Crystal	Space group	Method	net spin moment [μB per atom]
Bi2SiS5	C2/c, monoclinic	r2SCAN+rVV10	0.00
EuTiCr3As5	R3m, rhombohedral	DFT-r2SCAN	0.43
Cu4GeO4	P4/mmm, tetragonal	DFT-r2SCAN	0.00
BaCaSi	Pnma, orthorhombic	LAK	0.00